DFT results

Calculations on acetic acid adsorbed on hydroxylated wurtzite ZnO(0001), with 5.6 bridging OH per nm² (coverage 0.92 per nm², reacted: split into C2H3O2 (on Zn) and H (on O), 1 O-H bond opened) with rev-vdW-DF2//r2SCAN+rVV10 (remark: not checked against measurements; the slab has an unscreened polarization field; other products may be lower) yield a reactive adsorption energy relative to the gas-phase molecule (negative = exothermic) of -1.97 eV.

With HSE06-D3//r2SCAN+rVV10, we obtain for SiH4 on clean β-Ga2O3(010) (coverage 0.73 per nm², reacted: split into SiH3 (on O) and H (on Ga), 1 Si-H bond opened) (remark: not checked against measurements; the surface is metastable, as it has a lower form; other products may be lower) a reactive adsorption energy relative to the gas-phase molecule (negative = exothermic) of -2.43 eV.

Calculations on N2O adsorbed on Si(111), with one H on each top Si atom (coverage 0.87 per nm², reacted: split into N2 (unbound) and O (on Si), 1 N-O bond opened) with HSE06-D3//r2SCAN+rVV10 (remark: not checked against measurements; other products may be lower) yield a reactive adsorption energy relative to the gas-phase molecule (negative = exothermic) of -3.72 eV.

With r2SCAN+rVV10, we obtain for SiMe3(NEt2) adsorbed on hydroxylated anatase TiO2(001), with 4.7 terminal OH per nm² (coverage 0.78 per nm², reacted: SiC7H20N (with H from the surface, unbound)) (remark: not checked against measurements; the real surface's reconstruction is left out; other products may be lower) a reactive adsorption energy relative to the gas-phase molecule (negative = exothermic) of -1.32 eV.

With rev-vdW-DF2, we obtain for XeF2 adsorbed on bare cubic TaN(100), distorted (coverage 0.65 per nm², reacted: split into Xe (on Ta) and 2 × F (on Ta), 2 Xe-F bonds opened) (remark: the same calculation in r2SCAN+rVV10 missed its lab check; the thin slab distorts; the surface is metastable, as it has a lower form) a reactive adsorption energy relative to the gas-phase molecule (negative = exothermic) of -8.23 eV.

Calculations on the H2O/monoclinic ZrO2(001) adsorption system, bare surface (coverage 0.93 per nm², reacted: split into OH (on Zr) and H (on O), 1 O-H bond opened) with ωB97M-V//r2SCAN+rVV10 (remark: the surface is metastable, as it has a lower form; other products may be lower) yield a reactive adsorption energy relative to the gas-phase molecule (negative = exothermic) of -2.58 eV.

With rev-vdW-DF2//r2SCAN+rVV10, we obtain for C2H2 on amorphous Al2O3 with 7.2 OH/nm² (coverage 0.90 per nm², reacted: C2H3O (with OH from the surface, on Al)) (remark: not checked against measurements; one small patch, and a learned potential made the glass; the surface is metastable, as it has a lower form; other products may be lower) a reactive adsorption energy relative to the gas-phase molecule (negative = exothermic) of -0.72 eV.

With rev-vdW-DF2//r2SCAN+rVV10, we obtain for HfI4/hydroxylated m-HfO2(-111), OH density 2.3 nm⁻² terminal and 2.3 nm⁻² bridging (coverage 0.76 per nm², reacted: split into HfI3 (on Hf and O) and I (on Hf), 1 Hf-I bond opened) (remark: not checked against measurements; other products may be lower) a reactive adsorption energy relative to the gas-phase molecule (negative = exothermic) of -2.72 eV.

With rev-vdW-DF2, we obtain for SiH2Cl2 on O-precovered Ru(0001) (quarter monolayer, hcp hollows, 2×2 periodicity) (coverage 0.99 per nm², reacted: split into SiHCl (on O and Ru), H (on Ru) and Cl (on Ru), 1 Si-H and 1 Si-Cl bonds opened) (remark: not checked against measurements; other products may be lower) a reactive adsorption energy relative to the gas-phase molecule (negative = exothermic) of -2.42 eV.

With r2SCAN+rVV10, we obtain for F2 adsorbate on a substrate-free MoS2 monolayer (coverage 0.72 per nm², reacted: split into 2 × F (on S), 1 F-F bond opened) (remark: not checked against measurements; other products may be lower) a reactive adsorption energy relative to the gas-phase molecule (negative = exothermic) of -1.92 eV.

Calculations on HfCl4 adsorbed on GaAs(110), with one OH on each top Ga and one H on each top As (coverage 0.74 per nm², reacted: split into HfCl3 (on O) and Cl (on Ga), 1 Hf-Cl bond opened) with r2SCAN+rVV10 (remark: not checked against measurements; the surface is metastable, as it has a lower form; other products may be lower) yield a reactive adsorption energy relative to the gas-phase molecule (negative = exothermic) of -2.14 eV.

With RPBE-D3//r2SCAN+rVV10, we obtain for Hf(OiPr)4 adsorbed on dried amorphous SiO2, with strained, exposed Si and 1.4 free OH per nm² (coverage 0.34 per nm², reacted: split into HfC9H21O3 (on O and Si) and C3H7O (on Si), 1 Hf-O bond opened) (remark: the same calculation in r2SCAN+rVV10 missed its lab check; one small patch, and a learned potential made the glass; counts from the monomer, though the vapour can be largely dimers; the surface is metastable, as it has a lower form; other products may be lower) a reactive adsorption energy relative to the gas-phase molecule (negative = exothermic) of -4.20 eV.